First-principles data

* (201) CuYO₃ surface [Pnma]: r²SCAN surface energy γ 1.31 J/m2